Simulation summary

PET-MAD-S 1.6 (machine-learned potential) predicts that SnGe2N4 [Fd-3m] has a ΔE_mix vs. Fd-3m Ge3N4 and Fd-3m Sn3N4 of 36.81 meV/atom, an isotropic Poisson ratio (VRH) of 0.245, an estimated Vickers hardness (empirical correlation) of 19.69 GPa, a polycrystalline longitudinal sound velocity of 7.465 km s⁻¹, a transverse sound velocity v_t of the polycrystalline aggregate of 4.338 km s⁻¹ and an elastic-constant Debye temperature T_D of 645.2 K.